Simulation summary

gas-phase dissociative ionization e⁻ + RuMe(CO)2 → Ru(CO)2 + CH3⁺ + 2 e⁻ by CCSD(T)//ωB97X-D3(BJ) (remark: not checked against measurements) → minimum energy thermochemically required for the reaction at 0 K 11.89 eV
the gas-phase dissociative electron attachment e⁻ + HfF4(AsH3) → HfF4⁻ + AsH3 by PBE0-D3(BJ)//ωB97X-D3(BJ) (remark: not checked against measurements) → minimum energy thermochemically required for the reaction at 0 K -0.10 eV
gas-phase dissociative electron attachment e⁻ + IrMe(CO) → Ir(CO)⁻ + CH3 by B2GP-PLYP-D3(BJ)//ωB97X-D3(BJ) (remark: not checked against measurements) → minimum energy thermochemically required for the reaction at 0 K 0.94 eV
OH⁺ + PH$_{2}$ + 2e⁻ fragmentation channel of gas-phase PH$_{2}$(OH) under electron impact by PBE0-D3(BJ)//ωB97X-D3(BJ) (remark: not checked against measurements) → minimum energy thermochemically required for the reaction at 0 K 16.60 eV
dissociative electron attachment to gas-phase ReF$_{5}$ yielding ReF$_{4}$⁻ + F by ωB97M-V//ωB97X-D3(BJ) (remark: not checked against measurements; a ground state's spin is unsure) → minimum energy thermochemically required for the reaction at 0 K 0.91 eV
the gas-phase ion-pair formation e⁻ + RhCl(CO)3 → Rh(CO)3⁺ + Cl⁻ + e⁻ by PBE0-D3(BJ)//ωB97X-D3(BJ) (remark: not checked against measurements) → minimum energy thermochemically required for the reaction at 0 K 7.60 eV
dissociative electron attachment to gas-phase GeH$_{3}$Cl yielding GeH$_{2}$Cl⁻ + H by CCSD(T)//ωB97X-D3(BJ) (remark: not checked against measurements) → minimum energy thermochemically required for the reaction at 0 K 1.24 eV
gas-phase dissociative ionization e⁻ + GeMe(NH2) → Ge(NH2)⁺ + CH3 + 2 e⁻ by B2GP-PLYP-D3(BJ)//ωB97X-D3(BJ) (remark: not checked against measurements) → minimum energy thermochemically required for the reaction at 0 K 9.50 eV
the gas-phase dissociative ionization e⁻ + GeClI2 → GeI2⁺ + Cl + 2 e⁻ by ωB97M-V//ωB97X-D3(BJ) (remark: not checked against measurements) → minimum energy thermochemically required for the reaction at 0 K 11.18 eV
gas-phase dissociative electron attachment e⁻ + Ge(OMe)4 → Ge(OMe)3 + OCH3⁻ by ωB97M-V//ωB97X-D3(BJ) (remark: not checked against measurements) → minimum energy thermochemically required for the reaction at 0 K 2.34 eV
gas-phase dissociative ionization e⁻ + ZnH(NMe2) → Zn(NMe2) + H⁺ + 2 e⁻ by B2GP-PLYP-D3(BJ)//ωB97X-D3(BJ) (remark: not checked against measurements) → minimum energy thermochemically required for the reaction at 0 K 16.97 eV
dissociative attachment process e + MoClI → Cl⁻ + MoI in the gas phase by B2GP-PLYP-D3(BJ)//ωB97X-D3(BJ) (remark: not checked against measurements) → minimum energy thermochemically required for the reaction at 0 K 0.35 eV
gas-phase dissociative ionization e⁻ + BH2(OiPr) → BH2⁺ + OiPr + 2 e⁻ by CCSD(T)//ωB97X-D3(BJ) (remark: not checked against measurements) → minimum energy thermochemically required for the reaction at 0 K 14.32 eV
gas-phase dissociative ionization e⁻ + ZnEt(NCO) → Zn(NCO) + C2H5⁺ + 2 e⁻ by ωB97M-V//ωB97X-D3(BJ) (remark: not checked against measurements) → minimum energy thermochemically required for the reaction at 0 K 11.08 eV
gas-phase dissociative electron attachment e⁻ + GeMe3(NMe2) → GeMe3⁻ + NMe2 by r2SCAN-D4//ωB97X-D3(BJ) (remark: not checked against measurements) → minimum energy thermochemically required for the reaction at 0 K 1.81 eV
dissociative (e,2e) reaction of gas-phase ZrOF leading to neutral ZrF and the O⁺ ion by r2SCAN-D4//ωB97X-D3(BJ) (remark: not checked against measurements; a ground state's spin is unsure) → minimum energy thermochemically required for the reaction at 0 K 21.56 eV
gas-phase dissociative ionization e⁻ + (SiMeCl2)2 → SiMeCl2⁺ + SiMeCl2 + 2 e⁻, parent molecule: 1,1,2,2-tetrachloro-1,2-dimethyldisilane by r2SCAN-D4//ωB97X-D3(BJ) (remark: not checked against measurements) → minimum energy thermochemically required for the reaction at 0 K 10.45 eV
the gas-phase ion-pair formation e⁻ + SI → S⁺ + I⁻ + e⁻ by ωB97M-V//ωB97X-D3(BJ) (remark: not checked against measurements) → minimum energy thermochemically required for the reaction at 0 K 9.62 eV
Mo(NH$_{2}$)$_{3}$⁺ + NH$_{2}$ + 2e⁻ channel in electron ionization of gas-phase Mo(NH$_{2}$)$_{4}$ by PBE0-D3(BJ)//ωB97X-D3(BJ) (remark: not checked against measurements) → minimum energy thermochemically required for the reaction at 0 K 9.51 eV
gas-phase dissociative electron attachment e⁻ + Zr(tBu)Cl3 → Zr(tBu)Cl2 + Cl⁻ by B2GP-PLYP-D3(BJ)//ωB97X-D3(BJ) (remark: not checked against measurements) → minimum energy thermochemically required for the reaction at 0 K 1.63 eV
gas-phase dissociative electron attachment e⁻ + Rh(OMe)3 → Rh(OMe)2 + OCH3⁻ by B2GP-PLYP-D3(BJ)//ωB97X-D3(BJ) (remark: not checked against measurements) → minimum energy thermochemically required for the reaction at 0 K 0.98 eV
gas-phase dissociative ionization e⁻ + IrCp(py) → Ir(py) + Cp⁺ + 2 e⁻, py: pyridine by PBE0-D3(BJ)//ωB97X-D3(BJ) (remark: not checked against measurements) → minimum energy thermochemically required for the reaction at 0 K 13.32 eV
the gas-phase dissociative electron attachment e⁻ + TiH2F → TiH2 + F⁻ by PBE0-D3(BJ)//ωB97X-D3(BJ) (remark: not checked against measurements) → minimum energy thermochemically required for the reaction at 0 K 2.94 eV
dissociative attachment process e + CF$_{2}$Cl$_{2}$ → Cl⁻ + CF$_{2}$Cl in the gas phase by r2SCAN-D4//ωB97X-D3(BJ) (remark: not checked against measurements) → minimum energy thermochemically required for the reaction at 0 K -0.25 eV
dissociative (e,2e) reaction of gas-phase IrBr(CO)$_{3}$ leading to neutral Ir(CO)$_{3}$ and the Br⁺ ion by B2GP-PLYP-D3(BJ)//ωB97X-D3(BJ) (remark: not checked against measurements) → minimum energy thermochemically required for the reaction at 0 K 15.21 eV
the gas-phase dissociative electron attachment e⁻ + RuO(OH) → Ru(OH)⁻ + O by B2GP-PLYP-D3(BJ)//ωB97X-D3(BJ) (remark: not checked against measurements; a ground state's spin is unsure) → minimum energy thermochemically required for the reaction at 0 K 4.55 eV
the gas-phase dissociative ionization e⁻ + AlCl2(dmp) → AlCl2⁺ + dmp + 2 e⁻, dmp: 3-dimethylaminopropyl by PBE0-D3(BJ)//ωB97X-D3(BJ) (remark: not checked against measurements) → minimum energy thermochemically required for the reaction at 0 K 12.53 eV
the gas-phase ion-pair formation e⁻ + PMe → P⁻ + CH3⁺ + e⁻ by r2SCAN-D4//ωB97X-D3(BJ) (remark: not checked against measurements) → minimum energy thermochemically required for the reaction at 0 K 12.06 eV
gas-phase dissociative ionization e⁻ + Si(OMe)(OEt) → Si(OEt)⁺ + OCH3 + 2 e⁻ by r2SCAN-D4//ωB97X-D3(BJ) (remark: not checked against measurements) → minimum energy thermochemically required for the reaction at 0 K 10.75 eV
gas-phase ion-pair formation e⁻ + Hdmamp → (CH3)2NCH2C(CH3)2⁺ (rearranged) + OH⁻ + e⁻, parent molecule: 1-dimethylamino-2-methyl-2-propanol by ωB97M-V//ωB97X-D3(BJ) (remark: not checked against measurements) → minimum energy thermochemically required for the reaction at 0 K 7.74 eV
reaction TeHF(g) + e⁻ → TeF⁺(g) + H⁻(g) + e⁻ by B2GP-PLYP-D3(BJ)//ωB97X-D3(BJ) (remark: not checked against measurements) → minimum energy thermochemically required for the reaction at 0 K 11.12 eV
gas-phase dissociative electron attachment e⁻ + SeMe(NCO) → SeMe + NCO⁻ by ωB97M-V//ωB97X-D3(BJ) (remark: not checked against measurements) → minimum energy thermochemically required for the reaction at 0 K -0.93 eV